r2SCAN run on YMoO3 [Pnma], (010) surface (remark: may be polar) finished: E_surf = 1.8 J m-2
r2SCAN run on Li2CaAu3(10-10) slab [P63/mmc] finished: E_surf = 0.8 J m-2